First-principles data

- lanthanum yttrium lutetium oxide LaYLu<sub>2</sub>O<sub>6</sub> (space group P4/mmm, No. 123), at a pressure of 1.5 GPa: r2SCAN meta-GGA computed smallest direct gap 1.453 eV
- SnPb<sub>2</sub>SiGe<sub>4</sub> (space group Amm2, No. 38), ε<sub>biax</sub> = -1.5% in the (010) plane: LAK (remark: doubtful: the average over energy may be far from the value at the Fermi level itself, and can even change the other way) density of states within about 0.2 eV of the Fermi level 0.050 states/eV per atom
- CsSe<sub>2</sub>O<sub>6</sub> (space group Fd-3m, No. 227): r2SCAN meta-GGA density of states within about 0.4 eV of the Fermi level 0.065 states/eV per atom
- tantalum niobium molybdenum phosphide TaNbMoP<sub>3</sub> (space group P3m1, No. 156): DFT (PBE) density of states within about 0.2 eV of the Fermi level 0.380 states/eV per atom
- hafnium zirconium titanium nitride HfZrTi<sub>2</sub>N<sub>4</sub> (space group Pmmm, No. 47), ε<sub>biax</sub> = -0.8% in the (010) plane: MACE-MPA-0 (machine-learned potential) volume 10.8 Å³/atom
- KIn<sub>2</sub>Ga intermetallic (space group F-43m, No. 216): PET-MAD-S 1.6 (machine-learned potential) elastic constant C11 35.19 GPa, elastic constant C12 22.94 GPa, elastic constant C44 -11.75 GPa
- Cs2VW5O18 (space group Cmmm): PBE+U largest spin moment on one atom 0.960 μB
- Ruddlesden-Popper strontium orthotitanate: PW91 (remark: doubtful) mean electron effective mass 0.64 m_e